When monoclinic LiMg<sub>2</sub>SbP (space group #8) is calculated with r2SCAN, from the optical spectrum, the plasma frequency of the conduction electrons is 3.75 eV.
We ran r2SCAN+rVV10 with independent particles and HSE06's gap, at long wavelengths on triclinic Mg<sub>2</sub>Zn<sub>5</sub>Al<sub>2</sub>(Br<sub>2</sub>Cl)<sub>2</sub>(OH)<sub>14</sub>F<sub>4</sub> (space group #2) and found that its long-wavelength birefringence in the independent-particle approximation is 0.488 and its independent-particle refractive index in the long-wavelength limit is 1.77.
When rhombohedral CaBi<sub>2</sub>Te<sub>4</sub> (space group #166) is calculated with HSE06, on the structure from r2SCAN+rVV10, the electronic contribution to the relative permittivity at the HSE06 level is 13.54.
We ran DFT (r2SCAN) on the tetragonal PdAgAu(114) surface (space group #141) and found that its electron work function is 4.86 eV.
When CuSbTeSe (space group P3m1) is calculated with hybrid DFT (HSE06), the calculated smallest direct gap is 1.17 eV and the density ρ is 6.21 g/cc.
When the orthorhombic InCl(111) surface (space group #63) is calculated with DFT (r2SCAN), the specific surface energy is 0.10 J m⁻².
When the triclinic GeSiB<sub>2</sub>As<sub>4</sub>O<sub>13</sub>(10-1) surface (space group #1) is calculated with DFT (r2SCAN) (remark: may be polar), the specific surface energy is 0.60 J m⁻².
When tetragonal LiBaAs (space group #129) is calculated with rev-vdW-DF2, the E<sub>f</sub> is -1.05 eV atom⁻¹.
When cubic Pt<sub>2</sub>HgIn<sub>3</sub> (space group #224) is calculated with Meep, on r2SCAN+rVV10, the dense-line contrast of the mask is 95.2 % and the two-pitch best-focus delta of the mask is 11.0 nm.
We ran DFT (r2SCAN) on MgAlSiP3 (space group Cm) and found that its rigidity modulus is 41 GPa and its Young's modulus is 106 GPa.
When cubic Sr<sub>3</sub>CaO<sub>4</sub> (space group #221) is calculated with DFT (r2SCAN), the density ρ is 4.64 g/cc, the formation energy ΔE<sub>cp</sub> relative to the most competing phases is 38 meV/atom and the crystal binding energy relative to isolated atoms is 5.35 eV atom⁻¹.
We ran DFT (r2SCAN) on Ca4Cu3NiV4O16(OH)4 (space group P-1) and found that its density ρ is 3.90 g/cc, its formation energy ΔE<sub>cp</sub> relative to the most competing phases is -1 meV/atom and its crystal binding energy relative to isolated atoms is 5.27 eV atom⁻¹.
We ran r2SCAN, of the electrons alone, at long wavelengths on orthorhombic BaCdSiS<sub>4</sub> (space group #40) and found that its linear birefringence is 0.170 and its optical refractive index is 2.144.
We ran isotropic Eliashberg theory in r2SCAN on Tm4S3 (space group Pm-3m) and found that its superconducting T<sub>c</sub> within the isotropic approximation to Eliashberg theory is 1.2 K.
When Ba2Fe4OS5 (space group Pmc21) (gap: HSE06, wavelength: 193, period: 100, width: 30, height: 150) is calculated with Meep, on r2SCAN with the gap of HSE06, the WGP ER (λ = 193 nm) is 47.7 dB and the TM transmittance of the wire-grid polarizer at 193 nm is 27 %.
We ran DFT (r2SCAN) on tetragonal Na<sub>2</sub>BaCd<sub>4</sub> (space group #139) and found that its width of the hyperbolic energy window is 0.00 eV, its CIELAB chroma is 5, its L* is 84, its CIELAB a* is 3, its color coordinate b* is -4 and its smallest eigenvalue of the plasma frequency tensor is 3.41 eV.
When cubic Mg<sub>7</sub>Sn<sub>2</sub>Sb<sub>2</sub> (space group #227) is calculated with r2SCAN+rVV10, the rigidity modulus is 31 GPa and the Young's modulus is 76 GPa.
When orthorhombic SmInS<sub>3</sub> (space group #62) is calculated with HSE06+D3, the atomic volume is 21.5 Å3/atom.
When tetragonal MgAl<sub>2</sub>SiAs<sub>4</sub> (space group #121) is calculated with DFT (r2SCAN), the atomic volume is 23.1 Å3/atom.
We ran r2SCAN+rVV10 on Bi2CuI7 (space group P1) and found that its E<sub>f</sub> is -0.40 eV atom⁻¹.
When CuAuAs2Te2 (space group P21/c) is calculated with strained cells' levels (r2SCAN, without spin-orbit coupling), the electron deformation potential is 2.0 eV.
When monoclinic Na<sub>3</sub>CaNb<sub>4</sub>O<sub>12</sub> (space group #6) is calculated with G0W0@r2SCAN, the Fermi-level band narrowing in r2SCAN-based single-shot GW is 0.00 %, the occupied bandwidth from G₀W₀ on top of r²SCAN is 0.41 eV and the G0W0 quasiparticle weight at the Fermi level (r2SCAN starting point) is 0.61.
When rhombohedral Ca<sub>4</sub>ZrN<sub>3</sub> (space group #166) is calculated with DFT (r2SCAN), the rigidity modulus is 26 GPa and the Young's modulus is 68 GPa.
When CdGeTeO6 (space group P312) is calculated with hybrid DFT (HSE06), the calculated band gap E<sub>g</sub> is 3.87 eV.